{"formula": "GaAlSb2", "sg": "P-4m2", "case": "interstitial Ru, an ordered alloy", "xc": "HSE06", "Ru–Al nearest-neighbour bond length for charge +1 [Å]": 2.67}